Calculated properties

Ba3GaBi3 in Cmce, No. 64 was studied in r2SCAN+rVV10, where its electron density-of-states effective mass equals 0.42 m0, its electron effective density of states (Nc) at 300 K equals 6.9e+18 cm^-3, its energy separation to the next conduction band equals 0.28 eV, its effective mass of holes equals 0.41 m0, its mdh* equals 0.51 m0 and its effective density of states for holes at T = 300 K equals 9.1e+18 cm^-3. C14H12BrN5O2 in P-1, No. 2 was studied in r2SCAN+rVV10, where its electron density-of-states effective mass equals 11 m0, its electron effective density of states (Nc) at 300 K equals 8.7e+20 cm^-3, its energy separation to the next conduction band equals 0.00 eV, its effective mass of holes equals 12 m0, its mdh* equals 9.4 m0 and its effective density of states for holes at T = 300 K equals 7.3e+20 cm^-3. ordered Sr0.75Ca0.25I2 in R-3m, No. 166 was studied in r2SCAN+rVV10, where its electron density-of-states effective mass equals 0.65 m0, its electron effective density of states (Nc) at 300 K equals 1.3e+19 cm^-3, its energy separation to the next conduction band equals 0.08 eV, its effective mass of holes equals 0.95 m0, its mdh* equals 1.1 m0 and its effective density of states for holes at T = 300 K equals 2.9e+19 cm^-3. Na3Ga(HPO4)(PO4)(OH) in C2/m, No. 12 was studied in r2SCAN meta-GGA, where its electron density-of-states effective mass equals 0.50 m0, its electron effective density of states (Nc) at 300 K equals 8.8e+18 cm^-3, its energy separation to the next conduction band equals 2.18 eV, its effective mass of holes equals 38 m0, its mdh* equals 17 m0 and its effective density of states for holes at T = 300 K equals 1.7e+21 cm^-3. Within r2SCAN meta-GGA, K2Mg(CO3)2 in R-3m, No. 166 is found to have an electron density-of-states effective mass of 1.1 m0, an electron effective density of states (Nc) at 300 K of 3.1e+19 cm^-3, an energy separation to the next conduction band of 0.58 eV, an effective mass of holes of 2.0 m0, a mdh* of 3.0 m0 and an effective density of states for holes at T = 300 K of 1.3e+20 cm^-3. LiMgInF6 in P4_2nm, No. 102 was studied in r2SCAN meta-GGA, where its electron density-of-states effective mass equals 0.63 m0, its electron effective density of states (Nc) at 300 K equals 1.3e+19 cm^-3, its energy separation to the next conduction band equals 1.13 eV, its effective mass of holes equals 4.0 m0, its mdh* equals 3.6 m0 and its effective density of states for holes at T = 300 K equals 1.7e+20 cm^-3. Within r2SCAN+U, CaMn3O(PO4)3 in P2_1/m, No. 11 is found to have an electron density-of-states effective mass of 2.5 m0, an electron effective density of states (Nc) at 300 K of 9.8e+19 cm^-3, a gap to the next-higher conduction band in the same spin channel of 0.15 eV, an energy distance to the bottom of the conduction band of opposite spin of 2.43 eV, an effective mass of holes of 5.3 m0 and a mdh* of 3.4 m0. Within r2SCAN+U+rVV10, Cs2MnAuCl6 in I4/mmm, No. 139 is found to have an electron density-of-states effective mass of 1.9 m0, an electron effective density of states (Nc) at 300 K of 6.7e+19 cm^-3, a gap to the next-higher conduction band in the same spin channel of 2.90 eV, an energy distance to the bottom of the conduction band of opposite spin of 2.02 eV, an effective mass of holes of 0.60 m0 and a mdh* of 1.1 m0. CaFeSn2O6 in P4_2/nmc, No. 137 was studied in r2SCAN+U, where its electron density-of-states effective mass equals 0.19 m0, its electron effective density of states (Nc) at 300 K equals 2.1e+18 cm^-3, its gap to the next-higher conduction band in the same spin channel equals 2.57 eV, its energy distance to the bottom of the conduction band of opposite spin equals 0.13 eV, its effective mass of holes equals 17 m0 and its mdh* equals 9.5 m0. Within r2SCAN+U, CaMnP4O12 in C2/c is found to have an electron density-of-states effective mass of 0.53 m0, an electron effective density of states (Nc) at 300 K of 9.8e+18 cm^-3, a gap to the next-higher conduction band in the same spin channel of 0.38 eV, a mdh* of 24 m0, an effective density of states for holes at T = 300 K of 2.9e+21 cm^-3 and a valence-band separation Ev1 − Ev2 within the VBM spin channel of 0.05 eV. Within r2SCAN+U, Al2CrO5 in Cmcm, No. 63 is found to have an electron density-of-states effective mass of 11 m0, an electron effective density of states (Nc) at 300 K of 8.7e+20 cm^-3, a gap to the next-higher conduction band in the same spin channel of 0.00 eV, an effective mass of holes of 3.0 m0, a mdh* of 3.3 m0 and an effective density of states for holes at T = 300 K of 1.5e+20 cm^-3. AgNbO3 in R3c, No. 161 was studied in r2SCAN meta-GGA, where its electron density-of-states effective mass equals 5.8 m0, its electron effective density of states (Nc) at 300 K equals 3.5e+20 cm^-3, its energy separation to the next conduction band equals 0.00 eV, its effective mass of holes equals 2.9 m0, its mdh* equals 8.5 m0 and its effective density of states for holes at T = 300 K equals 6.2e+20 cm^-3. Within r2SCAN+rVV10, Cs2Ce2ZrSe6 in C2/m, No. 12 is found to have an electron density-of-states effective mass of 1.1 m0, an electron effective density of states (Nc) at 300 K of 3e+19 cm^-3, a gap to the next-higher conduction band in the same spin channel of 0.18 eV, a mdh* of 32 m0, an effective density of states for holes at T = 300 K of 4.5e+21 cm^-3 and a valence-band separation Ev1 − Ev2 within the VBM spin channel of 1.47 eV. C9H21ClF3N3Si in R3c, No. 161 was studied in r2SCAN+rVV10, where its electron density-of-states effective mass equals 2.0 m0, its electron effective density of states (Nc) at 300 K equals 7.3e+19 cm^-3, its energy separation to the next conduction band equals 0.04 eV, its mdh* equals 31 m0, its effective density of states for holes at T = 300 K equals 4.3e+21 cm^-3 and its E(VB) − E(VB−1) equals 0.00 eV. Within r2SCAN meta-GGA, AgBiCr2O8 in I-4, No. 82 is found to have an electron density-of-states effective mass of 6.1 m0, an electron effective density of states (Nc) at 300 K of 3.8e+20 cm^-3, an energy separation to the next conduction band of 0.36 eV, an effective mass of holes of 7.0 m0, a mdh* of 18 m0 and an effective density of states for holes at T = 300 K of 1.9e+21 cm^-3. Th2Np2N7 in Fd-3m was studied in r2SCAN meta-GGA, where its electron density-of-states effective mass equals 6.4 m0, its electron effective density of states (Nc) at 300 K equals 4.1e+20 cm^-3, its gap to the next-higher conduction band in the same spin channel equals 0.03 eV, its energy distance to the bottom of the conduction band of opposite spin equals 0.03 eV, its effective mass of holes equals 3.2 m0 and its mdh* equals 2.5 m0. RaAuO2 in C2/m was studied in r2SCAN meta-GGA, where its electron density-of-states effective mass equals 1.7 m0, its electron effective density of states (Nc) at 300 K equals 5.6e+19 cm^-3, its energy separation to the next conduction band equals 1.37 eV, its effective mass of holes equals 1.1 m0, its mdh* equals 1.2 m0 and its effective density of states for holes at T = 300 K equals 3.2e+19 cm^-3. Pm(SO4)F in Pnma, No. 62 was studied in r2SCAN meta-GGA, where its electron density-of-states effective mass equals 2.3 m0, its electron effective density of states (Nc) at 300 K equals 8.5e+19 cm^-3, its energy separation to the next conduction band equals 0.00 eV, its effective mass of holes equals 14 m0, its mdh* equals 14 m0 and its effective density of states for holes at T = 300 K equals 1.3e+21 cm^-3. Li6V2OF11 in P1, No. 1 was studied in r2SCAN+U, where its electron density-of-states effective mass equals 20 m0, its electron effective density of states (Nc) at 300 K equals 2.2e+21 cm^-3, its gap to the next-higher conduction band in the same spin channel equals 0.11 eV, its energy distance to the bottom of the conduction band of opposite spin equals 0.97 eV, its mdh* equals 19 m0 and its effective density of states for holes at T = 300 K equals 2.1e+21 cm^-3. Within r2SCAN meta-GGA, CaCuScSeS2 in Cmcm, No. 63 is found to have an electron density-of-states effective mass of 1.2 m0, an electron effective density of states (Nc) at 300 K of 3.5e+19 cm^-3, an energy separation to the next conduction band of 0.12 eV, an effective mass of holes of 0.84 m0, a mdh* of 1.5 m0 and an effective density of states for holes at T = 300 K of 4.7e+19 cm^-3. Within r2SCAN meta-GGA, Rb2BaPa2O7 in I4/mmm is found to have an electron density-of-states effective mass of 10 m0, an electron effective density of states (Nc) at 300 K of 8.3e+20 cm^-3, an energy separation to the next conduction band of 0.00 eV, an effective mass of holes of 3.7 m0, a mdh* of 3.2 m0 and an effective density of states for holes at T = 300 K of 1.4e+20 cm^-3. C2PN3Cl4 in Cmcm, No. 63 was studied in r2SCAN+rVV10, where its electron density-of-states effective mass equals 8.7 m0, its electron effective density of states (Nc) at 300 K equals 6.4e+20 cm^-3, its energy separation to the next conduction band equals 0.00 eV, its effective mass of holes equals 2.1 m0, its mdh* equals 3.6 m0 and its effective density of states for holes at T = 300 K equals 1.7e+20 cm^-3. Within r2SCAN+rVV10, C19H11Br2NO in P-1 is found to have an electron density-of-states effective mass of 3.9 m0, an electron effective density of states (Nc) at 300 K of 1.9e+20 cm^-3, an energy separation to the next conduction band of 0.13 eV, an effective mass of holes of 5.0 m0, a mdh* of 6.2 m0 and an effective density of states for holes at T = 300 K of 3.9e+20 cm^-3. Within r2SCAN+U+rVV10, Fe2(C2O4)(HPO4)2·4H2O in P21/c is found to have an electron density-of-states effective mass of 34 m0, an electron effective density of states (Nc) at 300 K of 4.9e+21 cm^-3, a gap to the next-higher conduction band in the same spin channel of 0.00 eV, an effective mass of holes of 27 m0, a mdh* of 13 m0 and an effective density of states for holes at T = 300 K of 1.2e+21 cm^-3. Within r2SCAN meta-GGA, LuCu2O4 in C2/c, No. 15 is found to have an electron density-of-states effective mass of 1.6 m0, an electron effective density of states (Nc) at 300 K of 5.1e+19 cm^-3, a gap to the next-higher conduction band in the same spin channel of 0.49 eV, an effective mass of holes of 4.7 m0, a mdh* of 7.6 m0 and an effective density of states for holes at T = 300 K of 5.3e+20 cm^-3. Bi2SiO5 in Pnma, No. 62 was studied in r2SCAN meta-GGA, where its electron density-of-states effective mass equals 1.2 m0, its electron effective density of states (Nc) at 300 K equals 3.3e+19 cm^-3, its energy separation to the next conduction band equals 0.06 eV, its effective mass of holes equals 1.5 m0, its mdh* equals 5.2 m0 and its effective density of states for holes at T = 300 K equals 3e+20 cm^-3. BaSrZn2F8 in I-4, No. 82 was studied in r2SCAN meta-GGA, where its electron density-of-states effective mass equals 0.56 m0, its electron effective density of states (Nc) at 300 K equals 1.1e+19 cm^-3, its energy separation to the next conduction band equals 2.69 eV, its effective mass of holes equals 5.9 m0, its mdh* equals 4.6 m0 and its effective density of states for holes at T = 300 K equals 2.5e+20 cm^-3. C13H11N3O5 in P2_1, No. 4 was studied in r2SCAN+rVV10, where its electron density-of-states effective mass equals 21 m0, its electron effective density of states (Nc) at 300 K equals 2.5e+21 cm^-3, its energy separation to the next conduction band equals 0.00 eV, its effective mass of holes equals 27 m0, its mdh* equals 19 m0 and its effective density of states for holes at T = 300 K equals 2e+21 cm^-3. Within r2SCAN meta-GGA, Gd2MnN3 in Immm, No. 71 is found to have an electron density-of-states effective mass of 2.6 m0, an electron effective density of states (Nc) at 300 K of 1.1e+20 cm^-3, a gap to the next-higher conduction band in the same spin channel of 1.10 eV, an effective mass of holes of 1.0 m0, a mdh* of 1.2 m0 and an effective density of states for holes at T = 300 K of 3.1e+19 cm^-3. LaWN3 in R3m, No. 160 was studied in r2SCAN meta-GGA, where its electron density-of-states effective mass equals 2.1 m0, its electron effective density of states (Nc) at 300 K equals 7.4e+19 cm^-3, its energy separation to the next conduction band equals 0.24 eV, its effective mass of holes equals 0.79 m0, its mdh* equals 0.80 m0 and its effective density of states for holes at T = 300 K equals 1.8e+19 cm^-3. Within r2SCAN+rVV10, BaAg4Br6 in I-42m, No. 121 is found to have an electron density-of-states effective mass of 0.35 m0, an electron effective density of states (Nc) at 300 K of 5.3e+18 cm^-3, an energy separation to the next conduction band of 1.24 eV, an effective mass of holes of 1.8 m0, a mdh* of 5.0 m0 and an effective density of states for holes at T = 300 K of 2.8e+20 cm^-3. Within r2SCAN+rVV10, C5H5O3N in P-1, No. 2 is found to have an electron density-of-states effective mass of 7.2 m0, an electron effective density of states (Nc) at 300 K of 4.8e+20 cm^-3, an energy separation to the next conduction band of 0.10 eV, an effective mass of holes of 5.4 m0, a mdh* of 7.1 m0 and an effective density of states for holes at T = 300 K of 4.8e+20 cm^-3.